Computed values

Q: What does PBEsol + Kubo-Greenwood give for amorphous Ta45Al30N25 (melt-quenched, atoms at rest) (remark: the same calculation in r2SCAN missed its lab check on glasses; a learned potential made the glass)?
A: The residual resistivity is 218 μΩ cm.

Task: estimate the PBEsol + Kubo-Greenwood result for Ta₄₅Si₃₀C₂₅ in amorphous form (liquid-quenched, without atomic vibrations) (remark: the same calculation in r2SCAN missed its lab check on glasses; some light atoms bonded to each other; a learned potential made the glass).
Answer: residual resistivity 185 μΩ cm

Task: estimate the r2SCAN + Kubo-Greenwood on PBEsol geometries result for randomly distributed Ti vacancies in Ti₅Si₃ [P6₃/mcm] (defect site fraction 6.2/100 overall, 10% on Ti sites, FM initial guess, static ions, mean over x, y and z, σ = σ_↑ + σ_↓) (remark: spin mixing could raise it; the host has few or slow carriers, so it may be off severalfold; some moments ended antiparallel, which may not be the lowest order; this functional tends to overestimate metals' moments; relaxed without spin).
Answer: residual resistivity 261 μΩ cm and residual resistivity per defect concentration 42 μΩ cm per % of sites

Task: estimate the PBEsol + Kubo-Greenwood result for Ru₃₆W₂₄C₄₀ in amorphous form (liquid-quenched, without atomic vibrations) (remark: the same calculation in r2SCAN missed its lab check on glasses; some light atoms bonded to each other; not fully relaxed; a learned potential made the glass).
Answer: residual resistivity 181 μΩ cm

Q: What does PBEsol + Kubo-Greenwood give for V randomly substituted for Ti in TiSi₂ [Fddd] (concentration 36% on the titanium sublattice, 11.9 per 100 sites overall, frozen ions, orientationally averaged) (remark: the extrapolation to zero broadening is over 20% unsure)?
A: The residual resistivity is 38.7 μΩ cm and the residual resistivity per defect concentration is 3.3 μΩ cm per % of sites.

Task: estimate the LDA + Kubo-Greenwood on PBEsol geometries result for Cu randomly substituted for Rh in Rh [Fm3̄m] (12.0 defects per 100 lattice sites, static lattice, directionally averaged).
Answer: residual resistivity 27.7 μΩ cm and residual resistivity per defect concentration 2.3 μΩ cm per % of sites

Q: What does r2SCAN + Kubo-Greenwood on PBEsol geometries give for randomly placed interstitial O atoms in CoSi [P213] (6.2 per 100 lattice sites, begun with parallel moments, atoms at rest, averaged over directions, two spin channels in parallel) (remark: not checked against measurements; spin mixing could raise it; unreliable and perhaps mostly an artifact, as the method gives even the perfect crystal a sizable resistivity; the host has few or slow carriers, so it may be off severalfold; this functional tends to overestimate metals' moments)?
A: The residual resistivity is 545 μΩ cm and the residual resistivity per defect concentration is 87 μΩ cm per % of sites.

Task: estimate the LDA + Kubo-Greenwood on PBEsol geometries result for randomly placed interstitial O atoms in Mo3Si [Pm-3n] (6.2 per 100 lattice sites, atoms at rest, averaged over directions) (remark: not checked against measurements; the interstitials may not be on their most stable site; another site could change it twofold or more; not fully relaxed).
Answer: residual resistivity 70.4 μΩ cm and residual resistivity per defect concentration 11 μΩ cm per % of sites

Q: What does PBEsol + Kubo-Greenwood give for amorphous Ir35Ta65 (melt-quenched, atoms at rest) (remark: the same calculation in r2SCAN missed its lab check on glasses; not fully relaxed; a learned potential made the glass)?
A: The residual resistivity is 150 μΩ cm.

Q: What does PBEsol + Kubo-Greenwood give for Ga randomly substituted for Ta in Ta [Im3̄m] (3.0 defects per 100 lattice sites, static lattice, directionally averaged)?
A: The residual resistivity is 16.4 μΩ cm and the residual resistivity per defect concentration is 5.5 μΩ cm per % of sites.

Task: estimate the r2SCAN + Kubo-Greenwood on PBEsol geometries result for Mn randomly substituted for Cu in Cu [Fm3̄m] (2.9 per 100 host sites, ferromagnetic initial configuration, static lattice, directionally averaged, two-current model) (remark: over 15% unsure, as the sampled cells differ; spin mixing could raise it severalfold; functionals differ widely on it; from only two cells; this functional tends to overestimate metals' moments).
Answer: residual resistivity 0.75 μΩ cm and residual resistivity per defect concentration 0.26 μΩ cm per % of sites

Task: estimate the r2SCAN + Kubo-Greenwood on PBEsol geometries result for F randomly substituted for Ni in NiAl [Pm3̄m] (concentration 24% on the nickel sublattice, 11.8 per 100 sites overall, frozen ions, orientationally averaged) (remark: the lattice partly rebuilt itself on relaxing).
Answer: residual resistivity 120 μΩ cm and residual resistivity per defect concentration 10 μΩ cm per % of sites

Task: estimate the PBEsol + Kubo-Greenwood result for Zr randomly substituted for Mo in Mo [Im3̄m] (3.0 defects per 100 lattice sites, static lattice, directionally averaged).
Answer: residual resistivity 3.8 μΩ cm and residual resistivity per defect concentration 1.3 μΩ cm per % of sites

Q: What does r2SCAN + Kubo-Greenwood on PBEsol geometries give for randomly distributed Al vacancies in Ni₃Al [Pm3̄m] (defect site fraction 12.0/100 overall, 48% on Al sites, FM initial guess, static ions, mean over x, y and z, σ = σ_↑ + σ_↓) (remark: spin mixing could raise it; any ferromagnetism of this host is weak, and may not be real; the lattice partly rebuilt itself on relaxing; a cell changed shape, which a film might not allow; this functional tends to overestimate metals' moments)?
A: The residual resistivity is 46.0 μΩ cm and the residual resistivity per defect concentration is 3.8 μΩ cm per % of sites.

Task: estimate the PBEsol + Kubo-Greenwood result for randomly distributed Si vacancies in VSi₂ [P6₂22] (defect site fraction 3.2/100 overall, 5% on Si sites, FM initial guess, static ions, mean over x, y and z, σ = σ_↑ + σ_↓) (remark: spin mixing could raise it; the host has few or slow carriers, so it may be off severalfold).
Answer: residual resistivity 126 μΩ cm and residual resistivity per defect concentration 40 μΩ cm per % of sites

Task: estimate the r2SCAN + Kubo-Greenwood on PBEsol geometries result for B randomly substituted for N in TiN [Fm3̄m] (concentration 6% on the nitrogen sublattice, 2.9 per 100 sites overall, frozen ions, orientationally averaged).
Answer: residual resistivity 5.0 μΩ cm and residual resistivity per defect concentration 1.7 μΩ cm per % of sites